Simulation summary

triclinic Al2Ge2O7(001) surface in P1 by PBEsol => surface formation energy 1.01 J m⁻²
LiNbO3-type zinc tin trioxide(11-26) surface in R3c by r2SCAN (remark: may be polar) => surface formation energy 1.64 J m⁻²
cubic IrO3 (iridium(VI) oxide) in Fd-3m, (110) slab by r2SCAN => surface formation energy 0.61 J m⁻²
rhombohedral K2Na2CdSbAs(10-11) surface in R3m by r2SCAN (remark: may be polar) => surface formation energy 0.27 J m⁻²
cubic cobalt nickel silicide Co7NiSi16(110) surface in Fm-3m, non-spin-polarized by r2SCAN => surface formation energy 1.92 J m⁻²
wurtzite lithium chloride(11-20) surface by r2SCAN => surface formation energy 0.26 J m⁻²
Ni2FeSbO6 in R3, (10-17) surface by r2SCAN+U => surface formation energy 1.40 J m⁻²
tetragonal ZrNbFe2Co2Ga2(100) surface in P-4m2 by r2SCAN+rVV10 => surface formation energy 2.36 J m⁻²
CsCl-type TiCo(111) surface by r2SCAN => surface formation energy 2.71 J m⁻²
Ag2FeSbC2O4F12 in Cm, (100) surface by r2SCAN+rVV10 (remark: may be polar) => surface formation energy 0.31 J m⁻²
MnFe3Al in P21/c, (22-1) surface by r2SCAN => surface formation energy 2.09 J m⁻²
cubic La-Mg-Cu compound LaMgCu4(331) surface in F-43m by r2SCAN => surface formation energy 1.20 J m⁻²
trigonal Mn-Ni-Al compound MnNi2Al3(11-21) surface in P-3m1 by r2SCAN => surface formation energy 1.80 J m⁻²
KSbO3-type Bi3Os3O11(110) surface by r2SCAN => surface formation energy 1.21 J m⁻²
tetragonal YVO4 (yttrium vanadate) in P4/nbm, (100) slab by r2SCAN => surface formation energy 0.60 J m⁻²
orthorhombic Sc-Pt-Ga compound Sc4PtGa3(001) surface in Amm2 by r2SCAN => surface formation energy 1.09 J m⁻²
Zr6N7 in Cmcm, (130) surface by r2SCAN => surface formation energy 1.63 J m⁻²
InSn2Bi in Pmmn, (100) surface by r2SCAN+rVV10 => surface formation energy 0.60 J m⁻²
tetragonal manganese platinum oxide MnPtO4(310) surface in I4_1md by r2SCAN (remark: may be polar) => surface formation energy 1.60 J m⁻²
tetragonal LaZnPO(114) surface in P4/nmm by r2SCAN => surface formation energy 0.92 J m⁻²
tetragonal Sc5Co4Pd6Al4Sb(112) surface in I-4 by r2SCAN => surface formation energy 1.72 J m⁻²
hexagonal cobalt zinc silicide Co2ZnSi(10-10) surface in P-6m2 by r2SCAN => surface formation energy 1.61 J m⁻²
orthorhombic Y-Co-Cu compound YCo2Cu3(100) surface in Pmma by r2SCAN => surface formation energy 1.51 J m⁻²
hexagonal iron molybdenum chloride FeMoCl6(21-30) surface in P-62m by r2SCAN+U+rVV10 => surface formation energy 0.12 J m⁻²